DFT results

crystal & space group & method & lattice thermal conductivity in its best direction at 300 K by the Boltzmann equation in r2SCAN [W/(m K)] \\
\hline
titanium tin oxide (TiSn2O6) & P42/mnm & r²SCAN & 21.24 \\